DFT results

formula; symmetry; theory; result
AcB3O6; Ibam; r²SCAN; cell volume per atom 11 Å3/atom
Zn2NiAsO6; C2/c; r2SCAN+U; "magnitude of the Ni quadrupole coupling constant 15.5 MHz; highest ν_NQR(Ni) 7.78 MHz; principal EFG component V_zz at the As site -1.10 ×10²¹ V/m²; As-site field-gradient asymmetry parameter 0.55; magnitude of the As quadrupole coupling constant 8.30 MHz; highest ν_NQR(As) 4.35 MHz"
Heusler Ru2TaAl; Fm-3m; r²SCAN; "shear modulus μ 150 GPa; Young's modulus (Y) 378 GPa; Poisson's coefficient ν 0.26; calculated density 11.7 g/cm^3; bulk modulus −V(∂P/∂V) 261 GPa; universal anisotropy index A^U 0.01"
Ti4GaN2; Cmcm; r²SCAN; "unscreened Drude plasma energy 3.07 eV; lowest unscreened intraband plasma energy over electric-field directions 2.00 eV; lowest volume plasmon energy E_p 16.03 eV; solar-weighted absorptance of an optically thick sample 45 %; daylight transmittance of a 10 nm film 27 %; hyperbolic bandwidth 0.00 eV"